| formula | space group | case | method | remark | result |
|---|---|---|---|---|---|
| amorphous SiO2 (densified) | - | reaction Si-O + H2 → Si-H + H-O of one molecule with one Si-O bond, for one representative 1.62 Å Si–O bond, attacked Si coordinated by 4 O, leaving O by 2 Si, Si–O–Si angle 137° | transition-state theory on r2SCAN+rVV10 | not checked against measurements; the glass is a bond-switching model; may be several orders of magnitude too high; no tunnelling or back reaction | log10 of the rate constant in s⁻¹ (once the molecule is beside the bond, 25 °C) -27.3; log10 of the rate per bond in s⁻¹ (in equilibrium with the gas at 1 bar, 25 °C) -41.0 |
| hafnium oxide | No. 29 | (N_O–Al_Hf) defect complex, charge -1, spin 1/2, on the O site with 3 Hf at a mean 2.10 Å, about C1 symmetry, nucleus: O with 3 Hf at 2.04 to 2.14 Å, 2.88 Å from the atom with the most spin | DD-PBE0 on HSE06 geometries | the electron may be partly the host's own | isotropic ¹⁷O hyperfine coupling a -7.65 MHz; axial ¹⁷O hyperfine coupling b (A∥ = a + 2b) -3.30 MHz; quadrupole coupling eQVzz/h of ¹⁷O 1.90 MHz; net spin on the atom (in its Voronoi cell) 0.018 electrons |